First-principles data

intermediate in the gas-phase ligand-exchange reaction Zr(CH$_3$)F$_3$ + Al(CH$_3$)$_3$ → Zr(CH$_3$)$_2$F$_2$ + Al(CH$_3$)$_2$F, singlet, with both the old and the new bonds, off the path | ωB97X-D3(BJ) | Al-F internuclear distance for the bond formed in going from reactants to products 1.80 Å | Al-F Mayer bond order (bond formed by the reaction) 0.66
precursor complex in the gas-phase ligand metathesis of GaHF$_2$ with AlH$_3$ giving GaH$_2$F and AlH$_2$F, singlet | ωB97X-D3(BJ) | Al-F internuclear distance for the bond formed in going from reactants to products 3.74 Å | Al-F Mayer bond order (bond formed by the reaction) 0.00
precursor complex in the gas-phase ligand metathesis of Rh(CH$_3$)F$_5$ with Al(CH$_3$)$_3$ giving Rh(CH$_3$)$_2$F$_4$ and Al(CH$_3$)$_2$F, quartet | ωB97X-D3(BJ) | Al-F internuclear distance for the bond formed in going from reactants to products 1.78 Å | Al-F Mayer bond order (bond formed by the reaction) 0.65
the product complex of the gas-phase ligand exchange AlF3 + Ga(CH3)3 → Al(CH3)F2 + Ga(CH3)2F, singlet | ωB97X-D3(BJ) | Al–F distance (bond broken in the reaction) 1.79 Å | Al-F Mayer bond order (bond broken by the reaction) 0.67 | Ga–C distance (bond broken in the reaction) 4.34 Å | Ga-C Mayer bond order (bond broken by the reaction) 0.00 | Al-C internuclear distance for the bond formed in going from reactants to products 1.93 Å | Al-C Mayer bond order (bond formed by the reaction) 1.12